2H-WSe2, tantalum–nitrogen defect pair (Ta(W)–N(Se)), 2H polytype, at the measured lattice, charge 0, Cs symmetry / r²SCAN / average distance between the defect N atom and 2 neighboring W atoms: 1.991 Å / total spin moment m_spin: 0 μB